Computed values

With HSE06, we obtain for a Si dangling bond (backed by three N) with Sb in place of the Si near the interface of Si3N4 on the polar faces of GaN (5.1 Å into the amorphous Si3N4 from interface 2, the N face, (000-1), of GaN against Si3N4) (remark: one site in one model; this method missed its lab check) an isotropic 14N hyperfine splitting constant of the atom bearing the most spin density, in the +1 charge state of 30.1 MHz.